Crystal; Symmetry; Case; Method; Outward relaxation perpendicular to the vicinal surface relative to the bulk-terminated position [Å]; Mean signed deviation of bond lengths from their bulk values [%]; Occupied d-band center relative to the Fermi level [eV]
W; Im-3m; kink in the [-111]-oriented step on the (211) surface, no reconstruction, (15 5 8) vicinal surface with 10.7 Å wide terraces and a kink-kink distance of 8.2 Å, average for 10-fold coordinated W atoms (neighbors within 3.28 Å); PBEsol; -0.08; -1.6; -2.52